First-principles data

GGA-PBEsol predicts that ZnMgRb$_{2}$STe$_{2}$ (space group Cm) has a static k value of 9.5.

optB88-vdW+U predicts that MgFeO4 (space group Pnc2) (on the lattice of MgRuO4) has a net magnetic moment μ of 0.34 μB per atom.

r²SCAN predicts that Ba2MgF6 (space group I4/mmm) has a static k value of 12.5.

PET-MAD-S 1.6 (machine-learned potential) gives Zn$_{2}$HfGe (space group P4/mmm) an incompressibility of 110 GPa.